At the hybrid DFT (HSE06) level, monoclinic titanium ruthenium oxide TiRu₃O₈ (P2/m) shows a density of states within about 0.4 eV of the Fermi level of 0.231 states/eV per atom.
According to r²SCAN+D3(BJ), neutral antisite vanadium on the platinum sublattice (site 5 of 5) in tetragonal TaVPt₁₄ intermetallic (P4/mmm) (32-atom supercell, referenced to the pure elements) (remark: doubtful: it includes the strain energy of another functional's geometry) has a formation energy of -1.56 eV.
According to PET-MAD-S 1.6 (machine-learned potential), a (101) slab of tetragonal Zr₂TiZn₃ intermetallic (P4/mmm) (6.1 Å thin film) has a surface energy of 2.07 J/m2.
According to DFT (r2SCAN), trigonal Ta₃Nb₄CN₆ (P3m1) has a formation energy of -1.19 eV/atom.